Simulation summary

## amorphous SiOCN with 11% H (modelled as Si40O40N18C10H14), reaction Si-O + HF → Si-F + H-O of one molecule with one Si-O bond, at one 1.63 Å bond picked for a low transition state, with the attacked Si bonded to 4 O, and the leaving O to 2 Si at an angle of 144° to the bond
transition-state theory on r2SCAN+rVV10 results
remark: not checked against measurements; the glass is a bond-switching model; no tunnelling or back reaction
log₁₀ A (pre-exponential factor A in s⁻¹, with zero-point correction, 900 °C): 12.0

## free-standing HfO2 slab (parent phase: monoclinic P21/c, orientation: (011), cation layers: 8), 3 NH3 adsorbed on each surface per 37 Å² cell
r2SCAN on r2SCAN+rVV10 geometries results
remark: not checked against measurements; sensitive to the arrangement of H
absolute electrostatic potential energy difference between the vacuum regions on either side of the slab: 0.11 eV